## CuAl7 (P4/mmm)
BEEF-vdW results
remark: doubtful
N(E) within ~0.2 eV of EF: 0.362 states/eV per atom

## TaMoIr2 (Pmmm)
PBEsol+DMFT results
computed Eg: 0.00 eV

## Mg2BN2Br (C2/c), at 2 GPa
DFT (PBEsol) results
lowest zone-center optical phonon frequency (negative if imaginary): 59.70 1/cm
orientationally averaged electronic relative permittivity εr,∞: 3.860
n∞ (orientational average): 1.965

## ordered In0.5Ga0.5P0.75As0.25 (Cmm2)
HSE06 hybrid DFT results
computed Eg: 1.40 eV

## Sc2GaN3 (C2/m)
DFT (PBEsol) results
crystal density: 5.259 g cm⁻³
average nearest-neighbour interatomic distance: 2.159 Å
unit-cell edge length a: 10.31 Å
lattice parameter b: 3.115 Å
c-axis length: 8.804 Å
β (conventional cell): 115.8 °

## ordered MgTe0.75S0.25 (P-43m)
vdW-DF3-opt2 results
isotropic aggregate VS: 1.980 km/s
Debye characteristic temperature from elastic data: 211.8 K

## MgPtZnIn (F-43m)
r2SCAN meta-GGA results
remark: without LO-TO splitting
highest Γ-point phonon frequency: 238 1/cm

## RbLiCdF6 (P312)
DFT (PBEsol) results
compression modulus: 25 GPa

## ordered LuI0.5Cl0.5Br2 (P1)
r2SCAN+D3(BJ) results
crystal density: 5.017 g cm⁻³
average nearest-neighbour interatomic distance: 2.710 Å
unit-cell edge length a: 6.840 Å
lattice parameter b: 6.952 Å
c-axis length: 6.991 Å
mean distance between the lutetium site and the 6 closest atoms: 2.754 Å

## ZrGaAl2 (I4/mmm), under 5 GPa pressure
HSE06 hybrid DFT results
computed Eg: 0.00 eV

## NbS (niobium(II) sulfide) (Pm-3m)
r2SCAN meta-GGA results
N(E) within ~0.2 eV of EF: 0.527 states/eV per atom

## ordered Ga0.25Sc0.5Al0.25N (Pmmm)
rev-vdW-DF2 results
directionally averaged hole effective mass (harmonic mean): 0.290 mₑ

## Rb4NbO4 (C2/m)
DFT-LDA results
computed Eg: 0.00 eV

## Ru2Al (P-3m1)
HSE06 hybrid DFT results
remark: not the ground state
magnetic moment: 0.35 μB/atom

## Ni2Al3 (I4/mmm)
HSE06 hybrid DFT results
N(E) within ~0.4 eV of EF: 0.199 states/eV per atom

## Ga2GeTe4 (C2/m)
HSE06 hybrid DFT results
formation energy: -0.19 eV atom⁻¹